Computed values

HSE06+D3 gives InPSe2S2 in P21 an energy of formation of -0.39 eV per atom. HSE06 gives InAlP2 in I-42d a calculated band gap of 2.35 eV. In experiments on Al0.5In0.5P (alloy, F-43m), the smallest direct gap is 2.61 eV (film, 6e+17 carriers per cm³, p-type cladding layer in laser structure, photoreflectance). HSE06 predicts that Hg3CdSe4 in Pmn2_1 has a calculated least direct gap of 0.29 eV and a calculated band gap with spin-orbit coupling of 0.17 eV. r2SCAN+rVV10 predicts that Na16Hg3Te8 in P4/mmm has a calculated band gap of 1.42 eV. r²SCAN gives Li2CaTiO4 in Pnma a density of 2.95 g/cm³, an energy above competing phases of 32 meV/atom and a cohesive energy of 5.59 eV/atom. r²SCAN gives Sc6Pd16Al7 in Fm-3m a shear modulus of 52 GPa and a Young's modulus of 138 GPa. HSE06 predicts that RbTaMoSeS3 in Pmm2 has a calculated band gap of 1.21 eV. r²SCAN predicts that Na2PtCuAl4Ge2 in I4/mmm has a net moment of 0.00 μB per atom. r2SCAN+U predicts that K2BaV2(PO4)4 in P-1 has an energy of formation of -2.66 eV per atom. r²SCAN gives CaSmHf3N5 in P6_3mc a volume of 13.0 Å³ per atom. r2SCAN+rVV10 predicts that NaSr2Nb4Zn12 in R3m has a bulk modulus of 54 GPa. r²SCAN predicts that the (122) surface plane of CoNi2B in Pnma has a surface energy of 2.52 J/m². r2SCAN+rVV10, for its lowest face predicts that CsZr12Ge12Sb8Te4 in Fmmm has a surface energy of 0.20 J/m² and a work function of 2.45 eV. r²SCAN gives CsNaCa2Re2O10 in P4/nmm a shear modulus of 14 GPa and a Young's modulus of 37 GPa. G0W0 with the Bethe-Salpeter equation (from r2SCAN) gives CaCN2 in R-3m an energy of the lowest direct exciton by G0W0 and the Bethe-Salpeter equation of 5.79 eV and a calculated binding energy of the exciton that the optical gap counts of 0.88 eV. r²SCAN predicts that La2ScZrN4 in P2/m has a net moment of 0.00 μB per atom.